HfB₂ (P6/mmm, No. 191), decohesion between adjacent (101̄0) planes, AlB2-type structure, with a stepped cut in a cell of 4.69 × 4.69 Å at 96° by RPBE on rescaled r2SCAN geometries (remark: not checked against measurements) => relaxed work of separation W_sep for the lowest-energy structure found with r2SCAN (both surfaces combined) 6.75 J/m²
Cu (Fm3̄m, No. 225), brittle cleavage along a (100) sheet of Te solutes occupying Cu lattice sites, 3.92 Te per nm² or 1 per 4 primitive cells of the plane, neutral cell, cut between atomic planes 1.79 Å apart by PBEsol on rescaled r2SCAN geometries (remark: not checked against measurements) => relaxed work of separation W_sep (both surfaces combined) 2.11 J/m²
Sc (P6₃/mmc, No. 194), decohesion between adjacent (101̄0) planes, cut between atomic planes 1.92 Å apart by r2SCAN (remark: not checked against measurements; a lower, probably false magnetic state was set aside) => relaxed work of separation W_sep in the 1×1 surface cell (both surfaces combined) 2.58 J/m², sum of the unrelaxed surface energies of the two cleavage faces (γ1 + γ2) 2.68 J/m², ideal cleavage strength (rigid separation) 12.1 GPa, displacement jump at peak traction 0.98 Å, rigid separation energy per cut bond 0.48 eV
TiB2 (P6/mmm), cleavage on the (0001) plane, AlB2-type structure, cut between atomic planes 1.61 Å apart, with Ti outermost on one side and B on the other by r2SCAN (remark: not checked against measurements; r2SCAN probably overstates the clean faces' magnetism) => relaxed work of separation W_sep in the 1×1 surface cell (both surfaces combined) 8.54 J/m², sum of the unrelaxed surface energies of the two cleavage faces (γ1 + γ2) 8.75 J/m², ideal cleavage strength (rigid separation) 53.7 GPa, displacement jump at peak traction 0.66 Å, rigid separation energy per cut bond 0.72 eV
Ru (P6₃/mmc, No. 194), brittle cleavage along a (0001) sheet of Ni solutes occupying Ru lattice sites, 3.95 Ni per nm² or 1 per 4 primitive cells of the plane, neutral cell, cut between atomic planes 2.13 Å apart by RPBE on rescaled r2SCAN geometries (remark: not checked against measurements) => relaxed work of separation W_sep (both surfaces combined) 4.53 J/m²
TiC (Fm-3m), cleavage on the (211) plane, a cut that shares one atomic plane's atoms between the two sides, with C outermost on one side and Ti on the other by RPBE on rescaled r2SCAN geometries (remark: not checked against measurements; may depend on the slab's thickness; the clean faces are a reconstruction, which may need heat to form) => relaxed work of separation W_sep in the 1×1 surface cell (both surfaces combined) 5.44 J/m²
Ti (P6₃/mmc, No. 194), decohesion between adjacent (101̄1) planes, cut between atomic planes 1.86 Å apart by r2SCAN (remark: not checked against measurements; in r2SCAN the structure is unstable, or nearly so, even before it's strained; r2SCAN probably overstates the clean faces' magnetism) => relaxed work of separation W_sep in the 1×1 surface cell (both surfaces combined) 3.91 J/m², sum of the unrelaxed surface energies of the two cleavage faces (γ1 + γ2) 4.13 J/m², ideal cleavage strength (rigid separation) 18.9 GPa, displacement jump at peak traction 1.05 Å, rigid separation energy per cut bond 0.57 eV
Mo (Im3̄m, No. 229), brittle cleavage along a (100) sheet of Ir solutes occupying Mo lattice sites, 2.52 Ir per nm² or 1 per 4 primitive cells of the plane, neutral cell, cut between atomic planes 1.58 Å apart by r2SCAN+rVV10 on r2SCAN geometries (remark: not checked against measurements; r2SCAN probably overstates the clean faces' magnetism) => relaxed work of separation W_sep (both surfaces combined) 6.87 J/m²
NbAl3 (I4/mmm), cleavage on the (101) plane, D022 structure, with a stepped cut in a cell of 5.07 × 7.42 Å at 73° by PBEsol on rescaled r2SCAN geometries (remark: not checked against measurements; may be of another magnetic state) => relaxed work of separation W_sep for the lowest-energy structure found with r2SCAN (both surfaces combined) 4.27 J/m²
PtSi (Pnma, No. 62), decohesion between adjacent (100) planes, MnP-type structure, axes b < a < c, cut between atomic planes 0.81 Å apart, with Si outermost on both sides by r2SCAN+rVV10 on r2SCAN geometries (remark: not checked against measurements; in r2SCAN the structure is unstable, or nearly so, even before it's strained) => relaxed work of separation W_sep in the 1×1 surface cell (both surfaces combined) 3.78 J/m², sum of the unrelaxed surface energies of the two cleavage faces (γ1 + γ2) 4.21 J/m²
ScN (Fm3̄m, No. 225), decohesion between adjacent (100) planes, cut between atomic planes 2.25 Å apart, with Sc and N outermost on both sides by r2SCAN (remark: not checked against measurements) => relaxed work of separation W_sep in the 1×1 surface cell (both surfaces combined) 2.70 J/m², sum of the unrelaxed surface energies of the two cleavage faces (γ1 + γ2) 2.76 J/m², ideal cleavage strength (rigid separation) 22.0 GPa, displacement jump at peak traction 0.45 Å, rigid separation energy per cut bond 0.87 eV
PdSi (Pnma), cleavage on the (001) plane, MnP-type structure, axes b < a < c, cut between atomic planes 0.89 Å apart, with Si outermost on both sides by r2SCAN+rVV10 on r2SCAN geometries (remark: not checked against measurements) => relaxed work of separation W_sep in the 1×1 surface cell (both surfaces combined) 3.94 J/m², sum of the unrelaxed surface energies of the two cleavage faces (γ1 + γ2) 4.16 J/m², maximum traction under rigid separation (estimated at the r2SCAN peak-traction opening) 25.4 GPa